Simulation summary

Within MS2, Cs₄I₃Br [Im3̄m, cubic] is found to have an energy of mixing from CsBr and CsI in the Pm-3m structure of 11.41 meV/atom.